Experimentally, InGaZnO4 (R-3m) has a band gap of 3.5 eV (single crystal). When InGaZnO$_4$ (space group No. 74) is calculated with HSE06@PBE, the calculated E$_{gap}$ is 3.3 eV.
We ran DFT-PBE on Co$_2$Ni$_5$Al$_7$ (space group No. 10) and found that its calculated E$_{gap}$ is 0.0 eV.